When NiAu₅ [Cmmm] is calculated with r²SCAN, the states at Fermi level with spin-orbit coupling is 0.43 per eV per atom.